Simulation summary

## Li2ZrTeO6 (space group R3), neutral O vacancy
HSE06 results
vacancy-induced change in total magnetic moment: 0.00 μB

## BaFeTeO6 (space group P312), neutral tellurium vacancy (V_Te)
r²SCAN+U results
vacancy-induced change in total magnetic moment: 0.00 μB

## Zn2Co3O8 (space group C2/m), neutral O vacancy
r²SCAN results
vacancy-induced change in total magnetic moment: -2 μB

## Sc2GeN (space group P63/mmc), neutral nitrogen vacancy (V_N)
r²SCAN results
vacancy-induced change in total magnetic moment: 0.00 μB

## CaLaPd2In4 (space group Amm2), neutral lanthanum vacancy (V_La)
r²SCAN results
vacancy-induced change in total magnetic moment: 0.00 μB

## K3YSi2O7 (space group P63/mcm), neutral oxygen vacancy (V_O)
r²SCAN results
vacancy-induced change in total magnetic moment: 0.00 μB

## RbSnTe3 (space group P-1), neutral tin vacancy (V_Sn)
r²SCAN+rVV10 results
vacancy-induced change in total magnetic moment: 0.00 μB

## Ca5Al2Si3O14 (space group C2/c), neutral oxygen vacancy (V_O)
r²SCAN results
vacancy-induced change in total magnetic moment: 0.00 μB

## Mn5Co6Ge (space group Immm), neutral Co vacancy
r²SCAN results
vacancy-induced change in total magnetic moment: 2.92 μB

## Mg2InPN4 (space group Pmn21), neutral nitrogen vacancy (V_N)
r²SCAN results
vacancy-induced change in total magnetic moment: 1 μB

## stannite-type Cu2CdSnSe4, neutral copper vacancy (V_Cu)
r²SCAN results
vacancy-induced change in total magnetic moment: 0.00 μB

## CuZnS2 (space group I-42d), neutral Cu vacancy
r²SCAN results
vacancy-induced change in total magnetic moment: 0.00 μB

## TiMn2Al5 (space group I4/mmm), neutral titanium vacancy (V_Ti)
r²SCAN results
vacancy-induced change in total magnetic moment: 0.46 μB

## Ba3(BO3)As (space group P63/mmc), neutral barium vacancy (V_Ba)
r²SCAN+rVV10 results
vacancy-induced change in total magnetic moment: 0.99 μB

## Zr4N3 (space group C2/m), neutral N vacancy
r²SCAN results
vacancy-induced change in total magnetic moment: 0.00 μB

## LiCrSi2O6 (space group C2/c), neutral Cr vacancy
r²SCAN+U results
vacancy-induced change in total magnetic moment: 0.00 μB

## HgCd2S3 (space group Cc), neutral cadmium vacancy (V_Cd)
r²SCAN+rVV10 results
vacancy-induced change in total magnetic moment: 0.00 μB

## Li2IrIn (space group F-43m), neutral indium vacancy (V_In)
r²SCAN results
vacancy-induced change in total magnetic moment: 0.00 μB

## Ag3GeTe4 (space group I-42m), neutral Te vacancy
r²SCAN+rVV10 results
vacancy-induced change in total magnetic moment: 0.00 μB

## Cd3GaSbTe3 (space group R3m), neutral tellurium vacancy (V_Te)
r²SCAN+rVV10 results
vacancy-induced change in total magnetic moment: 0.00 μB

## mullite-type PbAlO(BO3), neutral oxygen vacancy (V_O)
r²SCAN results
vacancy-induced change in total magnetic moment: 0.00 μB

## GdMoO4F (space group P21/c), neutral molybdenum vacancy (V_Mo)
r²SCAN results
vacancy-induced change in total magnetic moment: 2 μB

## CaNbO3 (space group Pnma), neutral O vacancy
r²SCAN results
vacancy-induced change in total magnetic moment: 2.16 μB

## MgAg (space group Pm-3m), neutral Mg vacancy
LDA results
vacancy-induced change in total magnetic moment: 0.00 μB